Simulation summary

We ran HISS on Fe on Ga's site next to interstitial N in wurtzite GaN (P63mc) (net spin 4 μB at charge 0 and 3 μB at charge -1) (remark: such barriers missed their lab check, and real ones can be far lower) and found that its E_b,n (classical, CC diagram, q = 0 before capture) is 0.33 eV, its Marcus-theory energy barrier to electron capture, initial charge 0 is 0.30 eV and its Marcus barrier for valence-band hole capture by the -1 charge state is 2.39 eV.

We ran HISS on copper substituting for germanium in rutile germanium dioxide (P42/mnm) (spin-polarized, total moment 3 μB at charge state 0 and 2 μB at charge state -1) (remark: the carrier changes its orbital on the way; such barriers missed their lab check, and real ones can be far lower) and found that its E_b,n (classical, CC diagram, q = 0 before capture) is 2.22 eV, its Marcus-theory energy barrier to electron capture, initial charge 0 is 1.50 eV and its Marcus barrier for valence-band hole capture by the -1 charge state is 0.02 eV.

We ran r2SCAN on an oxygen–aluminum defect pair (O(N)–Al(Si)) in beta-silicon nitride (at the N site with 3 Si neighbors (average distance 1.73 Å), spin moment 1 μB in the -1 charge state and 0 μB in the -2 charge state) (remark: one charge is never the lowest (negative U); the pair isn't bound at some charges; such barriers missed their lab check, and real ones can be far lower) and found that its E_b,n (classical, CC diagram, q = -1 before capture) is 0.00 eV, its Marcus-theory energy barrier to electron capture, initial charge -1 is 0.00 eV and its Marcus barrier for valence-band hole capture by the -2 charge state is 1.09 eV.

When Ag on Mg's site in MgO (Fm-3m) (net spin 2 μB at charge +1 and 1 μB at charge 0) is calculated with HISS (remark: such barriers missed their lab check, and real ones can be far lower), the classical h⁺ capture barrier (CCD curve crossing, q_initial = 0) is 0.18 eV and the Marcus barrier for valence-band hole capture by the 0 charge state is 0.12 eV.

When Ti on Hf's site next to interstitial N in monoclinic HfO2 (P21/c) (net spin 0 μB at charge +1 and 1 μB at charge 0, in a metastable form at charge 0) is calculated with HISS (remark: one charge is never the lowest (negative U); the host also self-traps holes; such barriers missed their lab check, and real ones can be far lower), the classical h⁺ capture barrier (CCD curve crossing, q_initial = 0) is 2.01 eV and the Marcus barrier for valence-band hole capture by the 0 charge state is 1.77 eV.

We ran HISS on nickel substituting for lanthanum in hexagonal lanthanum oxide (net spin moment: 2 μB for charge -1, 1 μB for charge -2, metastable defect configuration for charge -1) (remark: it has rearranged away from the named sites; such barriers missed their lab check, and real ones can be far lower) and found that its E_b,n (classical, CC diagram, q = -1 before capture) is 0.13 eV and its Marcus-theory energy barrier to electron capture, initial charge -1 is 0.12 eV.

When B on C's site next to a vacancy of Si in 4H-SiC (P63mc) (on the hexagonal site of Si and the quasi-cubic site of C, net spin 2 μB at charge -1 and 1 μB at charge -2) is calculated with r2SCAN (remark: the same atoms are lower as another defect; from an extrapolated curve; such barriers missed their lab check, and real ones can be far lower), the E_b,n (classical, CC diagram, q = -1 before capture) is 0.11 eV.

We ran r2SCAN on N on O's site in cubic Sc2O3 (Ia-3) (net spin 0 μB at charge +1 and 1 μB at charge 0) (remark: a lower electronic state was found; the carrier changes its orbital on the way; one vibration describes it poorly; such barriers missed their lab check, and real ones can be far lower) and found that its classical h⁺ capture barrier (CCD curve crossing, q_initial = 0) is 0.24 eV.